DFT results

| formula | space group | measured | method | static dielectric constant κ |
|---|---|---|---|---|
| monoclinic HgTi3O7 | Cc | - | HSE | 49 |
| monoclinic gallium vanadate | C2/m | - | r²SCANh | 32 |
| orthorhombic LiGdTi2O6 | Cmc21 | - | r²SCAN, with HSE06's ε∞ | 46 |
| cubic Th3Ni3Sb4 | I-43d | - | r²SCAN | 32 |
| tetragonal LLF | P4/nbm | - | r²SCAN | 8 |
| tetragonal KGaTe2 | I4/mcm | - | r²SCAN+rVV10 | 10 |
| trigonal BeGaAsTe | P3m1 | - | r²SCAN+rVV10 | 11 |
| monoclinic MgNiP2O7 | C2 | - | r²SCAN+U, with HSE06's ε∞ | 8 |
| monoclinic vanadium dioxyfluoride | Cc | - | r²SCAN | 30 |
| monoclinic HfP2O6 | P21 | - | r²SCAN | 8 |
| monoclinic Pb3SnGe4Te8 | Cm | - | r²SCAN+rVV10 | 242 |
| rhombohedral sodium niobium oxide | R-3c | NaNbO3 (perovskite, Pbcm): static permittivity = 350 | r²SCANh | 14 |
| γ′-vanadium(V) oxide | - | V2O5 (Pmmn): static permittivity = 13.84 | r²SCAN+U | 20 |
| cubic BaSrGaNbO6 | F-43m | - | PBE0 | 37 |
| trigonal MgBe3GeN4 | P3m1 | - | r²SCAN | 12 |
| triclinic gadolinium pyrosilicate | - | - | r²SCAN, with HSE06's ε∞ | 13 |
| monoclinic Na2MgMnF6 | P21/c | - | r²SCAN+U, with HSE06's ε∞ | 9 |
| CuBe4O5 | P-4m2 | - | r²SCAN+U, with HSE06's ε∞ | 7 |
| hexagonal Rb5CuAs2 | P63/mmc | - | r²SCAN+rVV10 | 14 |
| monoclinic lithium metavanadate | C2/c | static permittivity = 20 (single crystal, along Z) | r²SCAN | 7 |
| Sr2BeSi2O7 | P-421m | - | r²SCAN | 8 |
| orthorhombic PrWN3 | Pna21 | - | r²SCANh | 59 |
| orthorhombic K2MgTe2 | Cmc21 | - | r²SCAN+rVV10 | 7 |
| triclinic Sb8Se3S9 | P-1 | - | HSE06+D3 | 71 |